{"formula": "TiMoCN", "sg": "P3", "case": "neutral vacancy on the N sublattice (V_N), periodic cell with 36 atoms", "xc": "r²SCAN", "density of states within about 0.4 eV of the Fermi level [states/eV per atom]": 0.386}